## hexagonal GaPtBa (space group No. 194)
MS2 results
volume: 26.4 Å³/atom